First-principles data

- β-Si3N4(0001) with 6.0 NH2 and 6.0 NH per nm², surface N atom (bonded to 2 Si, and to Si of the adsorbate; 1.3 Å below the adsorbate-free surface's top heavy atom) beside the adsorbed product of the step N-H* + N-SiH(NMe2)2* → (N)2SiH(NMe2)* + HNMe2 (earlier: SiH(NMe2)3 binds at N-H and loses NMe2 as HNMe2), coverage 0.67 per nm²: HSE06 ΔSCF on r2SCAN+rVV10 geometries (remark: its lab check passed, but had no case like this; the product may have lower forms) binding energy Eb of the nitrogen 1s level with respect to the vacuum level of the surface without adsorbates (calibrated to one measured line) 400.82 eV, N 1s core-level shift with respect to the substrate line 0.38 eV